DFT results

A C atom (in C8H21HfN2O; bonded to 3 H and C; one of 4 alike) of the adsorbed product of the step O-Hf(NEt2)3* + H2O → O-Hf(NEt2)2(OH)* + HNEt2 (earlier: Hf(NEt2)4 binds at O-H and loses NEt2 as HNEt2) on (101) surface of α-cristobalite SiO2 with a single-silanol density of 4.9 nm⁻² (surface concentration Γ = 0.61 nm⁻²) was studied in HSE06 ΔSCF on r²SCAN+rVV10 geometries (remark: its lab check passed, but had no case like this; the product may have lower forms), where its core-level C 1s binding energy (from the vacuum level of the adsorbate-free surface, calibrated to one measured line) equals 289.96 eV. Within HSE06 ΔSCF on r²SCAN+rVV10 geometries, a C atom (bonded to 3 H and C) of intact adsorbed BuSH on amorphous HfO2 with 6.7 OH per nm² (coverage 0.84 per nm²) (remark: its lab check passed, but had no case like this; one small patch, and a learned potential made the glass) is found to have a core-level C 1s binding energy (from the vacuum level of the adsorbate-free surface, calibrated to one measured line) of 289.68 eV.